DFT results

At the HSE06 level, FrCu3S2 [P-3m1] shows a theoretical widest gap near the Fermi level of 2.895 eV and a theoretical gap between filled and empty levels of 2.895 eV.
According to HSEsol, orthorhombic BeSiN2 [Pna21] has a theoretical widest gap near the Fermi level of 6.389 eV and a theoretical gap between filled and empty levels of 6.389 eV.